formula  case  theory  remark  threshold defect concentration (lowering the lattice thermal conductivity at 300 K by 10%) [cm⁻³]  threshold defect concentration (lowering the lattice thermal conductivity at 300 K by 50%) [cm⁻³]
4H-carborundum  La-for-C substitution (La_C), 4H polytype, hexagonal (h) C site, charge -1, La relaxed off the site, no free-carrier scattering, averaged over directions  PBEsol (partly with r2SCAN force constants) + T-matrix and Boltzmann transport  the same calculation in r2SCAN missed its lab check on dopants that give free carriers; the defect's scattering is probably a little low; from a small supercell, whose images affect the defect strongly  9.1e+17  1.9e+19